formula, symmetry, method, first-neighbor distance r(Hf–Ir) [Å], first-neighbor distance r(Mg–Ir) [Å], first-neighbor distance r(Mg–Pt) [Å]
MgHfIrPt, "I4̄m2, tetragonal", r²SCAN, 2.79, 2.79, 2.79